r2SCAN gives defect complex V_O + 2 H near the heterointerface of an amorphous Al₂O₃ film on amorphous InGaZnO₄ (in the amorphous InGaZnO₄, 1.6 Å away from interface 2) (remark: one site in one model; shallow levels aren't counted; the passivant doesn't stay bonded at the defect; a nearby site is lower; a lower state of another sort isn't counted; includes a wider rearrangement of the stack) an only stable charge state within the gap of amorphous InGaZnO₄ of 4 e.

r2SCAN gives substitutional Al on an Ga site near the amorphous SiO₂/amorphous InGaZnO₄ interface (in the amorphous InGaZnO₄, 2.6 Å away from interface 1) (remark: one site in one model; shallow levels aren't counted) an only stable charge state within the gap of amorphous InGaZnO₄ of 0.00 e.

HISS gives V_O–F complex near the a-HfO₂/a-InGaZnO₄ interface (in the amorphous HfO₂, 5.7 Å away from interface 1) (remark: one site in one model; shallow levels aren't counted) an only stable charge state within the gap of amorphous InGaZnO₄ of 1 e.